Calculated properties

According to PBE, a (110) film of WGeSi (about 9 Å thick, with Sn for the outermost Ge) has a work function of 4.4 eV.